Calculated properties

Task: estimate the r2SCAN result for an O atom (bonded to 1 Ga and 3 Zn; 3.31 Å from the defect) at an O vacancy holding one H (charge -1; as H on metal; the missing O was bonded to 2 Ga and 1 Zn; nearest metals Zn at 1.4 Å, Ga at 1.4 Å, Ga at 2.0 Å, Zn at 3.4 Å and Zn at 3.7 Å) in amorphous InGaZnO₄ quenched at 3 K/ps (remark: not checked against measurements; a learned potential made the glass; it may ionize in a larger cell; metals trap two of the electrons, and in HSE06 such forms are almost never as stable as charge +1; without the cell's charged background, about 0.2 eV higher per unit of positive charge; with the core hole its sign may differ).
Answer: initial-state O 1s binding-energy shift (relative to its element's mean in the defect-free film) 0.15 eV and initial-state O 1s binding-energy shift (relative to the same atom without the defect) -0.18 eV